crystal & symmetry & functional & remark & result \\
\hline
rhombohedral LuH₂Br & R-3m, rhombohedral & r²SCAN+D3(BJ) & - & hole mass (harmonic mean over directions) 0.238 m_e \\
tetragonal BeHgGeSe₄ & I-4, tetragonal & LDA & - & hole mass (harmonic mean over directions) 0.208 m_e \\
cubic LiHfRhSn & F-43m, cubic & LDA & doubtful & hole mass (harmonic mean over directions) 0.656 m_e \\
orthorhombic Ba₃CaTe₄ & Cmmm, orthorhombic & PBEsol & - & hole mass (harmonic mean over directions) 0.345 m_e; shear modulus (Hill average) 18.85 GPa; Young's modulus (Hill average) 47.67 GPa; Poisson's ratio (Hill average) 0.265; longitudinal speed of sound in a polycrystal 3.398 km/s \\
tetragonal NaK₂Br₃ & I4/mmm, tetragonal & TM & - & hole mass (harmonic mean over directions) 1.412 m_e \\
rhombohedral Cs₃InCl₆ & R-3, rhombohedral & r2SCAN & - & hole mass (harmonic mean over directions) 3.328 m_e; highest zone-centre vibration of the computed cell 273.4 cm⁻¹ \\
monoclinic Li₂CdGeS₂Se₂ & C2, monoclinic & MS-PBEl & doubtful & hole mass (harmonic mean over directions) 0.614 m_e \\
orthorhombic Y₂Sc₂GaN₅ & Immm, orthorhombic & PBEsol & - & hole mass (harmonic mean over directions) 0.394 m_e \\